AlIn2N2P in P3m1 by MACE-MPA-0 (machine-learned potential) -> volume 17 Å³ per atom